LC-ωPBE-D3(BJ)/SMD//B3LYP-D4 gives the aqueous cleavage of the Ge-O bond of Ge(OH)3-OGe(OH)3 (a cluster model of GeO2) by acid hydrolysis with H3O⁺ (no further explicit waters, etchant at 1 mol/L, associative path) (remark: this method missed its lab check; with so few waters the separated reactants lie too high, so the etchant seems too reactive) a Gibbs energy of the reactant complex relative to the separated reactants (25 °C) of -24.4 kJ/mol, a Gibbs energy of the first transition state relative to the separated reactants (Ge-O forms and H transfer, 25 °C) of 40.8 kJ/mol, a Gibbs energy of the intermediate relative to the separated reactants (adduct, 25 °C) of -1.2 kJ/mol, a Gibbs energy of the second transition state relative to the separated reactants (Ge-O breaks, 25 °C) of 34.3 kJ/mol and a Gibbs energy of the product complex relative to the separated reactants (25 °C) of 9.5 kJ/mol. ωB97M-V/C-PCM//B3LYP-D4 predicts that the aqueous oxidation of the Si-Si bond of Si(OH)3-SiH2BH3⁻ (a cluster model of boron-doped silicon) by HO2⁻ (extra explicit H2O: 3, etchant: 1 mol/L, reaction type: multistep oxidation) (remark: this method missed its lab check; continuum solvation is poor at so high a charge) has a Gibbs energy of the reactant complex relative to the separated reactants (25 °C) of 2.0 kJ/mol, a Gibbs energy of the first transition state relative to the separated reactants (Si-O forms, 25 °C) of 50.3 kJ/mol, a Gibbs energy of the intermediate relative to the separated reactants (adduct, 25 °C) of 23.9 kJ/mol, a Gibbs energy of the second transition state relative to the separated reactants (Si-O forms, Si-Si breaks, O-O breaks and H transfer, 25 °C) of 52.2 kJ/mol and a Gibbs energy of the product complex relative to the separated reactants (25 °C) of -554.2 kJ/mol. ωB97M-V/SMD//B3LYP-D4 gives the aqueous cleavage of the Ge-Si bond of GeH2(SiH3)-SiH3 (a cluster model of SiGe) by OH⁻ (4 further explicit waters, etchant at 1 mol/L, direct path with no adduct) (remark: this method missed its lab check) a Gibbs energy of the reactant complex relative to the separated reactants (25 °C) of 28.9 kJ/mol, a Gibbs energy of the intermediate relative to the separated reactants (with the bond broken and a new group on the center, 25 °C) of 104.9 kJ/mol, a Gibbs energy of the second transition state relative to the separated reactants (H transfer, 25 °C) of 120.0 kJ/mol and a Gibbs energy of the product complex relative to the separated reactants (25 °C) of 23.6 kJ/mol. ωB97M-V/C-PCM//B3LYP-D4 gives aqueous Ti-O scission with OH⁻ as the etching species (TiF₃-OTi(OH)₃ cluster for TiO₂) (hydrolytic pathway, 1 M etchant, 3 added explicit waters) (remark: this method missed its lab check; includes the metal's uptake of water; the metal may hold too few waters; forms with a further bridge, which can be much lower, were left out) a Gibbs energy of the reactant complex relative to the separated reactants (25 °C) of -113.9 kJ/mol and a Gibbs energy of the product complex relative to the separated reactants (25 °C) of -91.8 kJ/mol. LC-ωPBE-D3(BJ)/SMD//B3LYP-D4 predicts that the scission by HF(aq) with HCl(aq) of the Si–N bond in the Si(NH₂)(OH)₂-NH₂ cluster model of SiN_x (3 additional explicit water molecules, 1 M preassociated etchant, associative pathway) (remark: this method missed its lab check) has a Gibbs energy of the reactant complex relative to the separated reactants (25 °C) of -36.3 kJ/mol, a Gibbs energy of the first transition state relative to the separated reactants (Si-F forms and H transfer, 25 °C) of -14.0 kJ/mol, a Gibbs energy of the first intermediate relative to the separated reactants (adduct, 25 °C) of -58.5 kJ/mol, a Gibbs energy of the second transition state relative to the separated reactants (2 H transfers, 25 °C) of -49.9 kJ/mol, a Gibbs energy of the second intermediate relative to the separated reactants (adduct, 25 °C) of -52.4 kJ/mol and a Gibbs energy of the third transition state relative to the separated reactants (3 H transfers, 25 °C) of -47.3 kJ/mol. ωB97M-V/SMD//B3LYP-D4 gives the aqueous cleavage of the Si-N bond of Si(NH2)2(OH)-NH2 (a cluster model of silicon nitride) by H3PO4 with H3O⁺ (3 further explicit waters, etchant at 1 mol/L, its parts already together, associative path) (remark: this method missed its lab check) a Gibbs energy of the reactant complex relative to the separated reactants (25 °C) of -36.3 kJ/mol, a Gibbs energy of the first intermediate relative to the separated reactants (adduct, 25 °C) of -105.0 kJ/mol, a Gibbs energy of the second transition state relative to the separated reactants (H transfer, 25 °C) of -87.7 kJ/mol, a Gibbs energy of the second intermediate relative to the separated reactants (adduct, 25 °C) of -100.5 kJ/mol, a Gibbs energy of the third transition state relative to the separated reactants (Si-O forms, 25 °C) of -72.4 kJ/mol and a Gibbs energy of the third intermediate relative to the separated reactants (adduct, 25 °C) of -120.5 kJ/mol. ωB97M-V/SMD//B3LYP-D4 predicts that the cleavage of the Si–N bond by H₃PO₄ in water for the SiF₃-N(CH₃)₂ cluster model of SiCN (with 3 extra explicit water molecules and 1 M etchant, via an associative route) (remark: this method missed its lab check) has a Gibbs energy of the reactant complex relative to the separated reactants (25 °C) of 29.3 kJ/mol, a Gibbs energy of the first transition state relative to the separated reactants (Si-O forms and 4 H transfers, 25 °C) of 35.9 kJ/mol, a Gibbs energy of the first intermediate relative to the separated reactants (adduct, 25 °C) of -52.1 kJ/mol, a Gibbs energy of the second transition state relative to the separated reactants (Si-O forms, 25 °C) of -29.5 kJ/mol, a Gibbs energy of the second intermediate relative to the separated reactants (adduct, 25 °C) of -65.1 kJ/mol and a Gibbs energy of the third intermediate relative to the separated reactants (adduct, 25 °C) of -59.8 kJ/mol. LC-ωPBE-D3(BJ)/SMD//B3LYP-D4 gives Si-O hydrolysis of SiF₃-OSn(OH)₃(aq) by H2O (Sn silicate cluster) (associative mechanism, in pure water, 3 extra water molecules treated explicitly) (remark: this method missed its lab check; includes the metal's uptake of water; the metal may hold too few waters; forms with a further bridge, which can be much lower, were left out) a Gibbs energy of the reactant complex relative to the separated reactants (25 °C) of -44.2 kJ/mol, a Gibbs energy of the first transition state relative to the separated reactants (Si-O forms, 25 °C) of -14.4 kJ/mol, a Gibbs energy of the first intermediate relative to the separated reactants (adduct, 25 °C) of -23.3 kJ/mol, a Gibbs energy of the second intermediate relative to the separated reactants (adduct, 25 °C) of -40.1 kJ/mol, a Gibbs energy of the third transition state relative to the separated reactants (2 H transfers, 25 °C) of -10.1 kJ/mol and a Gibbs energy of the third intermediate relative to the separated reactants (adduct, 25 °C) of -29.9 kJ/mol. r2SCAN-D4/SMD//B3LYP-D4 predicts that B–O bond scission by HF(aq) in the B(OH)₂-OSi(OH)₃ cluster model of borosilicate glass (no extra explicit H2O, [etchant] = 1 M, associative mechanism) (remark: this method missed its lab check) has a Gibbs energy of the reactant complex relative to the separated reactants (25 °C) of 1.8 kJ/mol, a Gibbs energy of the first intermediate relative to the separated reactants (adduct, 25 °C) of 66.2 kJ/mol, a Gibbs energy of the second transition state relative to the separated reactants (H transfer, 25 °C) of 82.5 kJ/mol, a Gibbs energy of the second intermediate relative to the separated reactants (adduct, 25 °C) of 0.5 kJ/mol, a Gibbs energy of the third transition state relative to the separated reactants (B-O breaks and H transfer, 25 °C) of 91.3 kJ/mol and a Gibbs energy of the product complex relative to the separated reactants (25 °C) of -11.5 kJ/mol. ωB97M-V/SMD//B3LYP-D4 predicts that the aqueous cleavage of the Si-Ge bond of Si(GeH3)(OH)2-GeH3 (a cluster model of SiGe) by HF (1 further explicit water, etchant at 1 mol/L, associative path) (remark: this method missed its lab check) has a Gibbs energy of the reactant complex relative to the separated reactants (25 °C) of 21.9 kJ/mol, a Gibbs energy of the first transition state relative to the separated reactants (Si-F forms and 2 H transfers, 25 °C) of 78.7 kJ/mol, a Gibbs energy of the intermediate relative to the separated reactants (adduct, 25 °C) of 52.4 kJ/mol, a Gibbs energy of the second transition state relative to the separated reactants (Si-Ge breaks and H transfer, 25 °C) of 71.7 kJ/mol and a Gibbs energy of the product complex relative to the separated reactants (25 °C) of -103.9 kJ/mol. PBE0-D3(BJ)/SMD//B3LYP-D4 gives the wet-etch step in which aqueous OH⁻ and N(CH₃)₄⁺ together break the Ge-Si bond of the SiGe model Ge(SiH₃)₃-SiH₃ (3 additional explicit water molecules, 1 M preassociated etchant, direct pathway without adduct formation) (remark: this method missed its lab check) a Gibbs energy of the reactant complex relative to the separated reactants (25 °C) of 25.9 kJ/mol, a Gibbs energy of the intermediate relative to the separated reactants (with the bond broken and a new group on the center, 25 °C) of 117.6 kJ/mol, a Gibbs energy of the second transition state relative to the separated reactants (H transfer, 25 °C) of 124.6 kJ/mol and a Gibbs energy of the product complex relative to the separated reactants (25 °C) of 44.6 kJ/mol. ωB97M-V/SMD//B3LYP-D4 predicts that the aqueous cleavage of the Zr-O bond of Zr(OH)3-OZr(OH)3 (a cluster model of ZrO2) by HF2⁻ (4 further explicit waters, etchant at 1 mol/L, a path on which the metal first binds the new group) (remark: this method missed its lab check; includes the metal's uptake of water; the metal may hold too few waters; forms with a further bridge, which can be much lower, were left out) has a Gibbs energy of the reactant complex relative to the separated reactants (25 °C) of -91.6 kJ/mol, a Gibbs energy of the first transition state relative to the separated reactants (Zr-F forms, 25 °C) of -66.9 kJ/mol, a Gibbs energy of the first intermediate relative to the separated reactants (with the bond whole and a new group other than water on the metal, 25 °C) of -126.8 kJ/mol, a Gibbs energy of the second transition state relative to the separated reactants (Zr-F forms and Zr-O breaks, 25 °C) of -98.8 kJ/mol, a Gibbs energy of the second intermediate relative to the separated reactants (with the bond whole and a new group other than water on the metal, 25 °C) of -159.1 kJ/mol and a Gibbs energy of the third transition state relative to the separated reactants (Zr-O forms and Zr-O breaks, 25 °C) of -101.5 kJ/mol.